compound, space group, method, hole mass (harmonic mean over directions) [m_e], shear modulus (Hill average) [GPa], Young's modulus (Hill average) [GPa], elastic constant C11 [GPa], elastic constant C12 [GPa]
rhombohedral Ba3Lu4O9, #148, PBEsol, 1.376, 56.91, 147.4, 207.8, 87.99